## a Si dangling bond (backed by three Si) with B in place of the Si near the interface of HfO2 on Si(001), 0.7 Å into the Si from interface 2, the lower (001) face of Si against HfO2
r2SCAN results
remark: one site in one model; one charge is only metastable; the same calculation in HSE06 missed its lab check
ε(-1/-2) − E_VBM, Si: 1.11 eV